Computed values

Compound, Symmetry, System, Functional, Remark, Bulk modulus B0 [GPa], experiment
BaPdRuSi2, I-4m2, -, PET-OMAD-S (machine-learned potential), -, 68, -
Ba2Au2In, Immm, -, PET-MAD-S 1.6 (machine-learned potential), -, 39, -
MgO (magnesium oxide), -, -, rigid-ion Morse (force field), -, 169, bulk modulus 163 GPa (periclase)
ordered Sn3Te0.5Se0.5, Pmmm, 1 + 1 superlattice, SevenNet-0 (machine-learned potential), -, 39, -
Hf2CoNi, Amm2, -, PET-OMat-S (machine-learned potential), -, 152, -
BaSrCu2Ge4, C2/m, 2 + 2 superlattice, PET-MAD-S 1.6 (machine-learned potential), -, 66, -
InGaP2, P3m1, 1 + 1 superlattice, MACE-MPA-0+D3(BJ) (machine-learned potential), -, 74, -
CsAg2IBrCl, Amm2, 1 + 1 superlattice, SevenNet-l3i5 (machine-learned potential), -, 8, -
NbSeSH, P3m1, 3 + 3 superlattice, HSE06+D3(BJ), -, 72, -
CsSbS2, R3m, -, PET-OMAD-S (machine-learned potential), -, 40, -
WIrCo2, Amm2, -, MACE-MPA-0 (machine-learned potential), -, 307, -
Ru2SiGe, Fm-3m, 1 + 1 superlattice, PET-MAD-S 1.6 (machine-learned potential), -, 217, -
ordered Ta0.5Nb0.5S2, R3m, 1 + 1 superlattice, HSE06+D3(BJ), -, 65, -
InBiTe2, R-3m, -, N12, -, 30, -
Co8NiPd, Pmmm, 1 + 1 superlattice, MACE-MPA-0 (machine-learned potential), -, 192, -
Ta4CoNi, Cmme, 1 + 1 superlattice, EAM (force field), -, 163, -
Hf3SnN, Cmcm, -, PET-OMat-S (machine-learned potential), -, 138, -
Hf2Zr2C, P4/mmm, 1 + 1 superlattice, PET-OMAD-S (machine-learned potential), -, 128, -
Mo, Im-3m, -, WC, -, 282, "bulk modulus 267 GPa (isothermal, pressure derivative fixed from ultrasonics, diamond anvil cell XRD)"
TiCoNiAl2, Pc, 2 + 2 superlattice, EAM (force field), doubtful: it relaxed to a cell whose proportions differ from the given one's by over 8%, 96, -
Hf6Ge2N, P-31m, -, PET-MAD-S 1.6 (machine-learned potential), -, 117, -
Mo2Ni3Pt3, R-3m, 1 + 1 superlattice, PBEsol, -, 262, -
K6OSeS, P-3m1, 2 + 2 superlattice, PBEsol, -, 21, -
Rb2Pt3Se4, Fmmm, -, PET-OMat-S (machine-learned potential), -, 19, -